With r2SCAN on HSE06 geometries, we obtain for the V_O–Ga_Zr center in baddeleyite (zirconia) (charge -2, spin 1/2, on the O site with 3 Zr at a mean 2.09 Å, about C1 symmetry, nucleus: O with 4 Zr at 2.14 to 2.28 Å, 2.21 Å from the atom with the most spin) a ¹⁷O nuclear quadrupole coupling e²Qq/h of -0.37 MHz and a net spin within the atom's Voronoi cell of 0.064 electrons.